Simulation summary

When PbSn3Te3Se [Amm2, No. 38] is calculated with r2SCAN meta-GGA, the volume is 32.1 A^3/atom.